Formula  Symmetry  Case  Method  Computed Eg (direct) [eV]
HfSnS4  No. 74  -  MS2  0.770
Al2TeSe  R3m  sheet, 1 layer  HSE06  2.776